First-principles data

ScSiSe3 (R-3, No. 148)
functional: r²SCAN+rVV10
average partial charge on scandium by Bader partitioning: 1.80 e
average partial charge on silicon by Bader partitioning: 1.65 e
average partial charge on selenium by Bader partitioning: -1.15 e

Ca2Pd3Bi2 (C2/m)
functional: r²SCAN
R(450 nm): 46 %
R(550 nm): 45 %
R(633 nm): 50 %
R(650 nm): 50 %

Y2InP (R-3m, No. 166)
functional: r²SCAN+rVV10
interband part of Im ε(ω) at a photon energy of 3 eV: 11
interband part of Im ε(ω) at a photon energy of 5 eV: 6.8

V3Rh3Pd2 (Immm)
functional: r²SCAN
mean atomic volume: 14 A^3/atom